Calculated properties

| formula | theory | remark | energy of reaction with all species adsorbed separately [eV] |
|---|---|---|---|
| the reaction CH3CH2CH2CH3* → CH3CH2CH2CH2* + H* on Co/Si-terminated CoSi2(110) | rev-vdW-DF2 | not checked against measurements | 0.04 |